DFT results

PBE run on trigonal Cd2SrAs2 (P-3m1, trigonal), (0001) surface plane, film thickness 7.3 Å finished: surface energy = 0.40 J/m2
PBEsol run on SnSiO4 (Cmmm), (010) surface, 6.5 Å film (remark: doubtful: it includes the strain energy of another functional's geometry) finished: surface energy = 1.03 J/m2